[PBEsol on r2SCAN geometries] NbSi2 (niobium disilicide) [P6_222, hexagonal], Co diffusion by exchange with a vacancy, on the Nb sublattice, in a pair with one Nb vacancy (remark: not checked against measurements): solute–vacancy binding energy (positive = attractive) = 0.26 eV